Q: What does PBEsol+SOC give for TiTaSi [P4/nmm]?
A: The density of states within about 0.2 eV of the Fermi level is 0.594 states/eV per atom.

Q: What does r²SCAN+SOC give for SnZnCu2SeTe3 [No. 8]?
A: The density of states within about 0.2 eV of the Fermi level is 0.048 states/eV per atom.

Task: estimate the HSE result for BiY2O2 [No. 139] (-2.4% biaxial strain in the (100) plane).
Answer: density of states within about 0.2 eV of the Fermi level 0.107 states/eV per atom and mean in-plane stress, positive in tension -3.083 GPa

Task: estimate the GGA-PBEsol result for MnP-type platinum monogermanide (+0.75% biaxial strain in the (100) plane).
Answer: density of states within about 0.2 eV of the Fermi level 0.260 states/eV per atom, energy relative to the unstrained cell 1.170 meV/atom and mean in-plane stress, positive in tension 1.550 GPa